Calculated properties

CsLi2N (#1) by DD-RSH-CAM → computed smallest direct gap 1.727 eV
Cs2TeCl4I2 (I4/mmm), at 3 GPa by DFT-HSE06 → computed smallest direct gap 2.294 eV
CaGeO3 (#63), at the lattice parameters of CaSnO3 by r2SCANh → computed smallest direct gap 2.783 eV
FrBrCl (C2/m), at 3 GPa by DD-r2SCANH → computed smallest direct gap 4.104 eV
GaAl2P3 (#119), biaxial ε_∥ = +1%, (001) plane by SCAN → computed smallest direct gap 2.009 eV
CaZrPbO5 (#2), -1.2% uniaxial deformation along [100] by DD-RSH-CAM+SOC → computed smallest direct gap 4.249 eV
ε-In2S3 by evGW@r2SCAN → computed smallest direct gap 1.731 eV; vs experiment: In2S3 (β, I41/amd): smallest direct gap = 2.03 eV (300 K, optical)
Ba2Sr2AsSbCl2 (#10) by DFT-PBEsol → computed smallest direct gap 0.739 eV